| formula | case | functional | remark | core-level Ta 4f7/2 binding energy (from the Fermi level, calibrated to one measured line) [eV] |
|---|---|---|---|---|
| θ-TaN(0001), with a full layer of NH in the places of the next N | Ta atom (in Cl3Ta; bonded to 3 Cl, and to 3 N of the surface) of the adsorbed product of the step N-TaCl4* + H → N-TaCl3* + HCl (earlier: TaCl5 binds at N-H and loses Cl as HCl), coverage 1.12 per nm² | PBEsol ΔSCF on r2SCAN+rVV10 geometries | its lab check passed, but had no case like this; an idealized termination; the program warned about the relaxation's electronic state; the slab is probably too thin, so it may be 0.4 eV off; its calibration, in a metal, may not carry over; the product may have lower forms; less sure for a transition metal in a compound | 24.08 |